Simulation summary

transition-state theory on HSE06-D3(BJ)//r2SCAN+rVV10 run on amorphous Si3N4 with 4.3 NH2 and 4.3 NH per nm², RuO4 adsorbed on a full inhibitor layer of trichloro(propyl)silane (bound by Si(nPr)Cl3 + H* → SiC3H7Cl2* + HCl; 2.6 per nm²), less one molecule per cell,, 1.16 nm² cell, gas at 10 Pa (remark: not checked against measurements; one patch of a glass that a learned potential made; the slab has a lower form; with estimated vibrations) finished: log10 of the equilibrium fractional coverage by the intact molecule at 250 °C, ignoring reactions = -7.5
transition-state theory on rev-vdW-DF2//r2SCAN+rVV10 run on amorphous Al₂O₃ with 7.2×10¹⁴ OH/cm², Mo(CO)6 adsorbed on a full inhibitor layer of 2,2,6,6-tetramethyl-3,5-heptanedione (enol) (bound by Hthd + OH* → C11H19O2* + H2O; 1.8 per nm²), less one molecule per cell,, lateral cell area 1.11 nm², under 10 Pa of gas (remark: not checked against measurements; one patch of a glass that a learned potential made; the slab has a lower form; with estimated vibrations) finished: log10 of the equilibrium fractional coverage by the intact molecule at 250 °C, ignoring reactions = -8.0
transition-state theory on optB88-vdW//r2SCAN+rVV10 run on clean tungsten (110) surface, methoxo(methyl)bis(methylcyclopentadienyl)hafnium adsorbed on a full inhibitor layer of trimethoxy(propyl)silane (bound by Si(nPr)(OMe)3 → SiC5H13O2* + CH2O* + ½ H2; 2.0 per nm²), less one molecule per cell,, lateral cell area 1.48 nm², under 10 Pa of gas (remark: not checked against measurements; the reference layer relaxed to a lower form; with estimated vibrations) finished: log10 of the equilibrium fractional coverage by the intact molecule at 250 °C, ignoring reactions = -1.0
transition-state theory on rev-vdW-DF2//r2SCAN+rVV10 run on clean molybdenum (110) surface, bis(ethylcyclopentadienyl)ruthenium adsorbed on a full inhibitor layer of trimethoxy(propyl)silane (bound by Si(nPr)(OMe)3 → SiC5H13O2* + CH2O* + ½ H2; 2.0 per nm²), less one molecule per cell,, lateral cell area 1.54 nm², under 10 Pa of gas (remark: not checked against measurements; with estimated vibrations) finished: log10 of the equilibrium fractional coverage by the intact molecule at 250 °C, ignoring reactions = 0.0
transition-state theory on r2SCAN+rVV10 run on bare Ru(0001), tetrakis(dimethylamido)hafnium adsorbed on a full inhibitor layer of butanoic acid (bound by nPrCOOH → C4H7O2* + ½ H2; 6.3 per nm²), less one molecule per cell,, 1.57 nm² cell, gas at 10 Pa (remark: not checked against measurements; with estimated vibrations) finished: log10 of the equilibrium fractional coverage by the intact molecule at 250 °C, ignoring reactions = -10.2
transition-state theory on optB88-vdW//r2SCAN+rVV10 run on bare cubic TaN(100), distorted, H2 adsorbed, 1.54 nm² cell, gas at 10 Pa (remark: not checked against measurements; a structure isn't fully relaxed; its electronic state is in doubt; the ideal slab's distortion is peculiar to this cell) finished: log10 of the equilibrium fractional coverage by the intact molecule at 250 °C, ignoring reactions = -9.4
transition-state theory on r2SCAN+rVV10 run on amorphous SiO₂ with 4.1×10¹⁴ OH/cm², SiCl4 adsorbed, lateral cell area 1.45 nm², under 10 Pa of gas (remark: not checked against measurements; one patch of a glass that a learned potential made; the reference surface relaxed to a lower form; the slab has a lower form) finished: log10 of the equilibrium fractional coverage by the intact molecule at 250 °C, ignoring reactions = -6.9
transition-state theory on optB88-vdW//r2SCAN+rVV10 run on amorphous TiO₂ with 4.1×10¹⁴ OH/cm², HfCl4 adsorbed on a full inhibitor layer of ethanol (bound by EtOH + OH* → C2H5O* + H2O; 4.1 per nm²), less one molecule per cell,, lateral cell area 1.46 nm², under 10 Pa of gas (remark: not checked against measurements; one patch of a glass that a learned potential made; with estimated vibrations) finished: log10 of the equilibrium fractional coverage by the intact molecule at 250 °C, ignoring reactions = 0.0
transition-state theory on optB88-vdW//r2SCAN+rVV10 run on clean copper (111) surface, bis(ethylcyclopentadienyl)ruthenium adsorbed on a full inhibitor layer of CF3COOH (bound by CF3COOH → C2O2F3* + ½ H2; 6.1 per nm²), less one molecule per cell,, lateral cell area 1.48 nm², under 10 Pa of gas (remark: not checked against measurements; the adsorbed precursor is ionized, so this holds only at about one per cell; with estimated vibrations) finished: log10 of the equilibrium fractional coverage by the intact molecule at 250 °C, ignoring reactions = -1.8
transition-state theory on HSE06-D3(BJ)//r2SCAN+rVV10 run on bare amorphous HfO₂ substrate, MoCl5 adsorbed, lateral cell area 1.19 nm², under 10 Pa of gas (remark: not checked against measurements; one patch of a glass that a learned potential made) finished: log10 of the equilibrium fractional coverage by the intact molecule at 250 °C, ignoring reactions = 0.0
transition-state theory on r2SCAN+rVV10 run on amorphous Ta₂O₅ with 4.7×10¹⁴ OH/cm², bis(2,4-dimethylpentadienyl)ruthenium adsorbed, lateral cell area 1.27 nm², under 10 Pa of gas (remark: not checked against measurements; one patch of a glass that a learned potential made; the slab has a lower form) finished: log10 of the equilibrium fractional coverage by the intact molecule at 250 °C, ignoring reactions = -1.9
transition-state theory on rev-vdW-DF2//r2SCAN+rVV10 run on wurtzite-type CoO(0001) surface with a bridging OH coverage of 5.7 nm⁻² (model of the native oxide of Co), tricarbonyl(2,3-dimethylbutadiene)ruthenium adsorbed, lateral cell area 1.40 nm², under 10 Pa of gas (remark: not checked against measurements; this method nearly closes the oxide's gap) finished: log10 of the equilibrium fractional coverage by the intact molecule at 250 °C, ignoring reactions = -9.9
transition-state theory on r2SCAN+rVV10 run on hydroxylated monoclinic ZrO2(-111), with 4.5 bridging OH per nm², tetrakis(dimethylamido)hafnium adsorbed on a full inhibitor layer of trimethoxy(propyl)silane (bound by Si(nPr)(OMe)3 + H* → SiC5H13O2* + CH4O; 2.3 per nm²), 1.33 nm² cell, gas at 10 Pa (remark: not checked against measurements; with estimated vibrations) finished: log10 of the equilibrium fractional coverage by the intact molecule at 250 °C, ignoring reactions = -9.6
transition-state theory on optB88-vdW//r2SCAN+rVV10 run on clean (100)-oriented TiN surface, bis(ethylcyclopentadienyl)ruthenium adsorbed, lateral cell area 1.16 nm², under 10 Pa of gas (remark: not checked against measurements; its electronic state is in doubt) finished: log10 of the equilibrium fractional coverage by the intact molecule at 250 °C, ignoring reactions = -4.0
transition-state theory on r2SCAN+rVV10 run on AlN(0001) fully covered by NH₂ and NH₃ in a 3:1 ratio, one per top Al site, bis(tert-butylimido)bis(dimethylamido)molybdenum adsorbed, lateral cell area 1.00 nm², under 10 Pa of gas (remark: not checked against measurements; crowded by its periodic images; the polar slab has an unscreened field) finished: log10 of the equilibrium fractional coverage by the intact molecule at 250 °C, ignoring reactions = -6.4
transition-state theory on HSE06-D3(BJ)//r2SCAN+rVV10 run on Cu2O(100) with 5.6 bridging OH per nm² (a model of copper's native oxide), carrying the product of Mo(CO)6 → Mo(CO)5* + CO, H2 adsorbed, lateral cell area 1.43 nm², under 10 Pa of gas (remark: not checked against measurements) finished: log10 of the equilibrium fractional coverage by the intact molecule at 250 °C, ignoring reactions = -6.7
transition-state theory on rev-vdW-DF2//r2SCAN+rVV10 run on bare Si0.5Ge0.5(100), with buckled dimers (p(2×2)), GeCl4 adsorbed, 1.22 nm² cell, gas at 10 Pa (remark: not checked against measurements; one random arrangement of the alloy) finished: log10 of the equilibrium fractional coverage by the intact molecule at 250 °C, ignoring reactions = -8.3